First-principles data

Q: What does DFT-r2SCAN give for P in an interstitial position (P_i) in cubic HfN in Fm-3m (most stable site, P takes a site of N and pushes that atom out, P next to 1 N, host N displaced off the lattice sites)?
A: The vibrational energy ħω of P in the fixed host (lowest of three modes) is 59 meV, the vibrational energy ħω of P in the fixed host (middle of three modes) is 59 meV and the vibrational energy ħω of P in the fixed host (highest of three modes) is 70 meV.

Task: estimate the DFT-r2SCAN result for the V_N–P complex in cubic TiN in Fm-3m (P next to 6 Ti).
Answer: vibrational energy ħω of P in the fixed host (lowest of three modes) 59 meV, vibrational energy ħω of P in the fixed host (middle of three modes) 59 meV and vibrational energy ħω of P in the fixed host (highest of three modes) 59 meV

Task: estimate the DFT-r2SCAN result for P in an interstitial position (P_i) in orthorhombic ZrSi2 in Cmcm (most stable site, P takes a site of Si and pushes that atom out, P next to 3 Si and 4 Zr, host Si displaced off the lattice sites).
Answer: vibrational energy ħω of P in the fixed host (lowest of three modes) 29 meV, vibrational energy ħω of P in the fixed host (middle of three modes) 30 meV and vibrational energy ħω of P in the fixed host (highest of three modes) 41 meV